{"compound": "CdTe", "space_group": "F-43m", "system": "in tension along [221], other stresses relaxed", "method": "DFT-r2SCAN", "shortest Cd-Te distance (among the unstrained crystal's neighbours, at the highest stress) [Å]": 2.82, "longest Cd-Te distance (among the unstrained crystal's neighbours, at the highest stress) [Å]": 3.10}
{"compound": "reaction Co(iPr-dad)2* → Co(iPr-dad)* + iPr-dad* on Co/Si-terminated CoSi(100) precovered with 2.6 CH3 per nm²", "system": "1.56 nm² cell, iPr-dad: 1,4-diisopropyl-1,4-diazabutadiene", "method": "optB88-vdW//rev-vdW-DF2", "remark": "the same calculation in rev-vdW-DF2 missed its lab check on clean surfaces' barriers; any barrier to entering the layer is left out; no saddle, and the path may rise further", "energy of the proposed path's top relative to the gas-phase reactant [eV]": -0.41}
{"compound": "amorphous TiSi2O6", "system": "reaction Ti-O + NH3 → Ti-NH2 + H-O of one molecule with one Ti-O bond, at one 1.79 Å bond picked as typical, with the attacked Ti bonded to 4 O, and the leaving O to 1 Si and 1 Ti at an angle of 129° to the bond", "method": "r²SCAN+rVV10", "remark": "barely checked against measurements; a learned potential made the glass; other bonds change too; probably about 0.2 eV too low, to judge by coupled cluster on molecules; the search is unsure in glasses with a metal; includes the molecule's move from another atom, where it may react more easily; the attacked bond doesn't fully break", "activation barrier (from the molecule's lowest state beside the bond) [eV]": 2.16}
{"compound": "AlN(10-10) with one NH2 adsorbed at each top-layer Al site and one H at each top-layer N site", "system": "F atom (bonded to Al of the surface; accepting an H bond from N) of reacted WF6 (split into F5H2NW (with NH2 from the slab, on N) and F (on Al)), areal coverage of 1.08 per square nanometer", "method": "HSE06 ΔSCF on r²SCAN+rVV10 geometries", "remark": "not checked against measurements; other products may be lower", "core-level F 1s binding-energy shift (relative to F bonded to W in gaseous WF6) [eV]": -4.51}
{"compound": "β-Si3N4(10-10) with 4.5 NH2 and 4.5 NH per nm²", "system": "band of the Si-N stretch of NH bonded to Hf and Si (one mode per cell) at the reacting site after the step N-H* + Hf(NMe2)4 → N-Hf(NMe2)3* + HNMe2, 1.3 nm² cell", "method": "r²SCAN+rVV10", "remark": "the product may have lower forms", "mean length of the stretching bonds [Å]": 1.696, "Cartesian force constant between the bond's two atoms (along the bond) [eV/Å²]": 21.5, "share of the named motion in the band [%]": 74}
{"compound": "amorphous oxide with a metal composition of In:Ga:Zn = 4:1:1", "system": "Zn atom (bonded to 4 O; 3.00 Å from the defect) at an O vacancy (charge +2; the missing O was bonded to 2 In and 1 Ga; nearest metals In at 2.3 Å, Ga at 2.6 Å, In at 2.8 Å, Zn at 3.0 Å and In at 3.8 Å)", "method": "DFT-r2SCAN", "remark": "such values missed their lab check; a learned potential made the glass", "quadrupole coupling C_Q of ⁶⁷Zn [MHz]": -27.2, "field-gradient asymmetry η": 0.27}
{"compound": "tantalum nitride", "space_group": "P-6m2, no. 187", "system": "Ge-for-Ta substitution (GeTa), element-rich limits at μi = μi(pure element) or where a vacancy formation energy reaches zero, other compounds neglected", "method": "DFT-r2SCAN", "remark": "not checked against measurements", "solution energy (Ta-rich, Ge from bulk Ge) [eV]": 4.92, "solution energy (N-rich, Ge from bulk Ge) [eV]": 2.26}
{"compound": "ditantalum nitride", "space_group": "P-31m, no. 162", "system": "Cd in solid solution, element-rich limits at μi = μi(pure element) or where a vacancy formation energy reaches zero, other compounds neglected", "method": "optB86b-vdW on r²SCAN geometries", "remark": "not checked against measurements", "equilibrium activation energy of diffusion as an interstitial, from its most stable site (Ta-rich) [eV]": 6.53, "equilibrium activation energy of diffusion as an interstitial, from its most stable site (N-rich) [eV]": 8.08}
{"compound": "reaction Ir(MeCp)(cod)* → Ir(cod)* + (MeCp)* on Ir(211) precovered with 1.1 (MeCp) per nm²", "system": "1.82 nm² cell, cod: 1,5-cyclooctadiene", "method": "RPBE//rev-vdW-DF2", "remark": "it binds differently on the clean surface", "energy of the transition state less that on the clean surface, both relative to the gas [eV]": 0.93}
{"compound": "am-In2O3", "system": "O atom (of a hydroxyl; neighbours In at 2.22 Å (which has 5 O), In at 2.30 Å (6 O), In at 2.38 Å (6 O); H at 0.980 Å; 0.98 Å from the defect) at interstitial H (charge +1; as a hydroxyl; nearest metals In at 2.4 Å, In at 2.6 Å, In at 2.7 Å, In at 2.9 Å and In at 3.0 Å)", "method": "r²SCAN with half a core hole", "remark": "such values missed their lab check; a learned potential made the glass", "shift of the onset of the O K-edge absorption (relative to the same atom without the defect) [eV]": 2.30, "shift of the centroid of the O K-edge absorption (relative to the same atom without the defect) [eV]": 1.58}
{"compound": "W/Zn(0001) (single adatom)", "method": "RPBE", "remark": "the same calculation in r2SCAN+rVV10 missed its lab check on barriers", "hopping diffusion barrier in the easiest direction [eV]": 1.026}
{"compound": "(101) surface of α-cristobalite SiO2 with a single-silanol density of 4.9 nm⁻²", "system": "O atom (in C3H9O4Si; bonded to O and Si) of the adsorbed product of the step O-SiMe2(OMe)* + O3 → O-SiMe(OMe)(OOOMe)* (earlier: SiMe2(OMe)2 binds at O-H and loses OMe as MeOH), areal coverage of 0.61 per square nanometer", "method": "HSE06 ΔSCF on r²SCAN+rVV10 geometries", "remark": "not checked against measurements; the product may have lower forms; less sure, as electrons probably drifted into a level that the hole pulls down", "core-level O 1s binding-energy shift (relative to O bonded to O in gaseous O3) [eV]": -2.74}
{"compound": "Ru2Al3", "space_group": "I4/mmm, no. 139", "system": "Cu-for-Ru substitution (CuRu), element-rich limits at μi = μi(pure element) or where a vacancy formation energy reaches zero, other compounds neglected", "method": "DFT-r2SCAN", "remark": "not checked against measurements", "solution energy (Ru-rich, Cu from bulk Cu) [eV]": 1.21, "solution energy (Al-rich, Cu from bulk Cu) [eV]": -0.70}
{"compound": "regular Si-O bond in the near-interface region of SiO2 on the polar surfaces of the 4H polytype of SiC (model 3)", "system": "0.2 Å into the amorphous SiO2 from interface 1, the Si face, (0001), of 4H-SiC against SiO2, total charge 0, reaction: Si-O + NH3 → Si-NH2 + H-O", "method": "r²SCAN + transition-state theory with a kT/h prefactor", "remark": "one path at one site in one model; the bonds that change differ from those named; not checked against measurements", "log10 of the zero-point-corrected forward rate per second (at 125 °C)": -12.7, "log10 of the zero-point-corrected forward rate per second (at 400 °C)": -2.0, "log10 of the zero-point-corrected reverse rate per second (at 125 °C)": -0.7, "log10 of the zero-point-corrected reverse rate per second (at 400 °C)": 5.1}
{"compound": "amorphous Al3O3N", "system": "reaction Al-O + HCl → Al-Cl + H-O of one molecule with one Al-O bond, at one 1.95 Å bond picked for a low transition state, with the attacked Al bonded to 4 O and 1 N, and the leaving O to 3 Al at angles of 109° and 138° to the bond", "method": "r²SCAN+rVV10", "remark": "this method missed its lab check on reaction energies; a learned potential made the glass; other bonds change too; the search is unsure in glasses with a metal; the molecule falls apart with no barrier", "free energy of reaction (each gas at 1 bar, 25 °C) [eV]": 1.29, "free energy of reaction (each gas at 1 bar, 400 °C) [eV]": 1.90, "free energy of reaction (each gas at 1 bar, 900 °C) [eV]": 2.70}
{"compound": "Mn monomer at a close-packed step on Al(100)", "method": "DFT-PBEsol", "remark": "the same calculation in r2SCAN+rVV10 missed its lab check on metal adatoms; the adatom is metastable, as it's lower once it enters or rearranges the surface", "adsorption energy at the step's foot, from the free atom (negative if bound) [eV]": -3.472}
{"compound": "clean Mo(110)", "system": "band of the rock of CH3 bonded to N (2 modes per cell) at the reacting site after the step NMe2* → NMe* + CH3* (earlier: NMe2 is adsorbed alone), 1.1 nm² supercell", "method": "DFT-PBEsol", "remark": "not checked against measurements; the product may have lower forms", "infrared intensity (per cell, field normal to the surface) [km/mol]": 0.0}
{"compound": "surface reaction H2O2_ads → OOH_ads + H_ads on Rh(111) with 3.0 × 10¹⁴ cm⁻² of preadsorbed CH2CHCH2", "system": "1.01 nm² surface supercell", "method": "harmonic transition-state theory on RPBE//rev-vdW-DF2", "remark": "may be too fast, as any rise to the separated fragments isn't counted; a reactant or product has no intact minimum; the reactant is unbound in this method, so this means little", "log10 of the forward rate constant in s⁻¹ (200 °C)": 8.0, "log10 of the forward rate constant in s⁻¹ (300 °C)": 8.8, "log10 of the forward rate constant in s⁻¹ (400 °C)": 9.4}
{"compound": "m-phase HfO2(001) contacted on both sides by Ti3AlC(001)", "system": "interstitial B (0.6 Å outside the electrode's outer plane; nearest its centre are B at 0.0 Å, Al at 2.1 Å and Al at 2.1 Å) in a stack", "method": "PBEsol on r²SCAN geometries", "remark": "atoms' shifts narrowly missed their lab check; one small model of the interface; the stack's own moments are left out", "initial-state O 1s binding-energy shift caused by the defect (one atom 3.0 Å from the defect's centre, the lower in value of 2 sorts there) [eV]": -0.12, "initial-state O 1s binding-energy shift caused by the defect (one atom 3.0 Å from the defect's centre, the higher in value of 2 sorts there) [eV]": 0.01, "initial-state Hf 4f binding-energy shift caused by the defect (one atom 3.1 Å from the defect's centre) [eV]": 0.00, "initial-state O 1s binding-energy shift caused by the defect (one atom 3.1 Å from the defect's centre) [eV]": -0.12, "initial-state O 1s binding-energy shift caused by the defect (one atom 3.2 Å from the defect's centre) [eV]": -0.17, "initial-state C 1s binding-energy shift caused by the defect (mean over 2 atoms 3.3 Å from the defect's centre) [eV]": -0.04}
{"compound": "Hf–O bond breaking mediated by two HF in the HfO2 model compound Hf(OH)3-OHf(OH)3 in water", "system": "3 additional explicit water molecules, 1 M pre-associated etchant, alternative to the lowest pathway found, incoming group binds to the metal first", "method": "r²SCAN-D4/SMD//B3LYP-D4", "remark": "this method missed its lab check; the metal has fewer neighbors than in many solids, so may react far more easily than its film; the metal may hold too few waters; ωB97M-V's barriers on metals are below measured ones; forms with a further bridge, which can be much lower, were left out", "Gibbs energy barrier at 25 °C (largest rise from the reactants or any minimum reached first) [kJ/mol]": 53.5}
{"compound": "adsorbate-free buckled-dimer Si(100)-p(2×2) surface", "system": "one impact of a neutral 15 eV Ar atom, normal impact on a slab at 0 K, aimed 0.1 Å away from the topmost Si, with a top Si atom 0.10 Å off the incident axis and another Si, 1.4 Å deep, 1.82 Å off it", "method": "PBEsol on r²SCAN geometries", "remark": "not checked against measurements; not converged with the k-mesh; one trajectory, not a mean", "lasting energy change (of the relaxed slab and whatever left it, at rest, over the untouched slab and the free projectile) [eV]": 0.74}
{"compound": "Al0.25Ga0.75N/GaN(0001) with the Al0.25Ga0.75N coherently strained to the substrate", "system": "N vacancy (charge +1; 6.1 Å into the Al0.25Ga0.75N from the interface at the Ga face (0001) of GaN; nearest its centre are Ga at 2.0 Å, Ga at 2.0 Å and Ga at 2.0 Å) in a stack", "method": "PBEsol on HSE06 geometries", "remark": "atoms' shifts narrowly missed their lab check; one small model of the interface; the alloy is an ordered stand-in", "initial-state Ga 2p binding-energy shift caused by the defect (mean over 3 atoms 2.0 Å from the defect's centre) [eV]": 0.89, "initial-state Al 2p binding-energy shift caused by the defect (one atom 2.0 Å from the defect's centre) [eV]": 1.07, "initial-state N 1s binding-energy shift caused by the defect (mean over 5 atoms 3.1 Å from the defect's centre) [eV]": 0.50, "initial-state N 1s binding-energy shift caused by the defect (mean over 6 atoms 3.2 Å from the defect's centre, the lower in value of 2 sorts there) [eV]": 0.46, "initial-state N 1s binding-energy shift caused by the defect (one atom 3.2 Å from the defect's centre, the higher in value of 2 sorts there) [eV]": 0.55, "initial-state Ga 2p binding-energy shift caused by the defect (one atom 3.2 Å from the defect's centre) [eV]": 0.37}
{"compound": "monoclinic HfO2", "space_group": "P21/c", "system": "Ba on Hf's site next to a vacancy of O, charge 0, on the O site with 3 Hf at 2.04 to 2.14 Å, atom: O with 2 Hf at 1.95 to 2.05 Å and 1 Ba at 2.38 Å, 2.4 Å from the defect", "method": "HSE06 ΔSCF on r²SCAN geometries", "remark": "such values missed their lab check", "core-level O 1s binding-energy shift (relative to the same site in the perfect crystal) [eV]": -0.77, "core-level O 1s binding-energy shift (relative to the mean over O's sites in the perfect crystal) [eV]": -1.03}
{"compound": "HfF4(100) with one added HfF4 unit", "system": "ligand transfer F* + Hacac → acac* + HF, which hands acac to the added Hf atom (originally bonded to 6 F), 1.52 nm² cell", "method": "rev-vdW-DF2//r²SCAN+rVV10", "remark": "not checked against measurements", "adsorption energy before reaction (negative if bound) [eV]": -1.68, "reaction energy (from the separated reactants to the separated products) [eV]": -0.68, "reaction energy (from the separated reactants to the adsorbed products, before desorption) [eV]": -1.10, "desorption energy of the gaseous product [eV]": 0.41, "reaction energy (from the separated reactants to the separated products, in the surface's lowest form found) [eV]": -0.96}
{"compound": "4H-silicon carbide", "system": "F–Mg complex (FC–MgSi), 4H polytype, charge 0, spin 1/2, on the hexagonal site of C and the quasi-cubic site of Si, about C1 symmetry, nucleus: F with 2 Si at 1.80 to 2.03 Å and 1 Mg at 2.06 Å, part of the defect, 2.62 Å from the atom with the most spin", "method": "DFT-HSE06", "remark": "this charge is never the stable one", "net spin on the atom (in its Voronoi cell) [electrons]": 0.112, "net s spin on the atom (in its PAW sphere) [electrons]": 0.012, "net p spin on the atom (in its PAW sphere) [electrons]": 0.023}
{"compound": "amorphous oxide with a metal composition of In:Ga:Zn = 2:3:1", "system": "Ga atom (bonded to 4 O; 2.91 Å from the defect) at an O vacancy (charge 0; the missing O was bonded to 2 In and 1 Ga; nearest metals Ga at 1.5 Å, In at 2.4 Å, In at 2.5 Å, Zn at 2.9 Å and Ga at 2.9 Å)", "method": "LAK on r²SCAN geometries", "remark": "such values missed their lab check; a learned potential made the glass", "quadrupole coupling C_Q of ⁷¹Ga [MHz]": -10.2}
{"compound": "cluster of 5 Pt atoms on the clean rutile TiO2(110) surface", "system": "lowest-energy isomer identified, without surface reaction", "method": "DFT-PBEsol", "remark": "the same calculation in r2SCAN+rVV10 missed its lab check; depends on the slab's thickness", "binding energy per atom against isolated adatoms (positive if bound) [eV]": 1.81, "energy to detach one atom as an isolated adatom [eV]": 2.42, "energy per atom relative to the bulk metal [eV]": 1.89, "energy to split into adsorbed clusters of 3 and 2 atoms [eV]": 3.04}
{"compound": "TaAs", "space_group": "I41md", "system": "free-standing 1.17 nm thick (001) film, 8 atomic layers, unlike faces with the top one Ta-terminated, with 8.4 F atoms/nm² adsorbed in an ordered layer on the top face, 300 K, current along the less conductive in-plane <100> axis", "method": "PBEsol on rescaled r²SCAN geometries", "remark": "not checked against measurements; for the clean film: a lower magnetic state may have been missed", "ratio to the clean film's ballistic conductance (along the same crystal direction)": 0.630}
{"compound": "oxygen vacancy near the GeO2/Ge(001) interface", "system": "2.1 Å into the amorphous GeO2 from interface 1, total charge +1, reaction: Ge-H-Ge → Ge-Ge + H on a nearby anion", "method": "DFT-HSE06", "remark": "one path at one site in one model; the products have a lower arrangement; not checked against measurements", "reverse barrier [eV]": 2.49, "reaction energy (final less initial state) [eV]": -1.14}
{"compound": "bilayer of GaSe-type GaInS2 (S-In-Ga-S from the bottom) on GaSe in AbbA BccB stacking", "system": "stacking sequence read from the bottom up, capital letters denote anions, lattice-matched by strain", "method": "HSE06-D3(BJ) on r²SCAN+rVV10 geometries", "remark": "not checked against measurements", "electrostatic potential step (vacuum above minus below) [mV]": 363.8}
{"compound": "an S vacancy with added H near the interface of h-BN on monolayer MoS2", "system": "1.5 Å into the monolayer MoS2 from interface 1", "method": "HSE06+D3(BJ)", "remark": "one site in one model; includes a wider rearrangement of the stack; a broken-symmetry spin state; not checked against measurements", "binding energy (positive if bound) relative to interstitial H 0.5 Å into the h-BN (Fermi level at the CBM of monolayer MoS2) [eV]": 1.92}
{"compound": "centrosymmetric orthorhombic (Pbcn) Hf0.5Zr0.5O2 with Mg dopants on 6.25% and W dopants on 6.25% of the metal sites", "system": "fully relaxed, single Hf14Zr14Mg2W2O64 SQS", "method": "r²SCAN+rVV10", "mean Bader charge of Mg [e]": 1.77, "mean Bader charge of Hf [e]": 2.73, "mean Bader charge of Zr [e]": 2.70, "mean Bader charge of W [e]": 3.17, "mean Bader charge of O [e]": -1.34}